DFT-LDA predicts that BaCd2C3N6 (space group C2/m, No. 12) (remark: doubtful: it includes the strain energy of another functional's geometry) has an alloy formation enthalpy from the R-3m parent compounds CdCN2 and BaCN2 of 8.307 meV/atom.

BLYP gives Ba2CdC3N6 (space group C2/m, No. 12) (remark: doubtful: the cell and its end members may not have kept one structure) an alloy formation enthalpy from the R-3m parent compounds CdCN2 and BaCN2 of 21.25 meV/atom.